First-principles data

Rb2NaMn3F12 in P-1; HSE06 hybrid DFT; sizes of the largest moments within atomic spheres (Mn): 3.29 μB
Sr7TiN6 in Pbcn; r2SCAN meta-GGA; mean Bader charge (Sr): 1.38 e; mean Bader charge (Ti): 1.88 e; mean Bader charge (N): -1.93 e
Au5Si2Bi2 in P-1; r2SCAN meta-GGA; interband ε2 (0.5 eV): 59; interband ε2 (0.75 eV): 47; interband ε2 (1 eV): 44; interband ε2 (1.25 eV): 42; interband ε2 (1.5 eV): 37; interband ε2 (2 eV): 25
NpHfSe4 in Imma; r2SCAN+rVV10; mean electron mass: 6.80 electron masses
In3AsSe2S in Pmn21; r2SCAN+rVV10; elastic constant (C44): 19.3 GPa; elastic constant (C55): 22.7 GPa; elastic constant (C66): 5.1 GPa
TlCu2TaS4 in Ama2; r2SCAN meta-GGA; electrons per atom (filled shells, S 3p): 4.6; band centre from the valence band top (filled shells, S 3p): -3.20 eV
Zr2TiCo3 in Imma; r2SCAN meta-GGA; nearest neighbours (Ti–Co): 2.58 Å; nearest neighbours (Zr–Co): 2.68 Å
zinc aluminum selenide in P-42m; r2SCAN meta-GGA; mean Bader charge (Zn): 0.82 e; mean Bader charge (Al): 2.22 e; mean Bader charge (Se): -1.31 e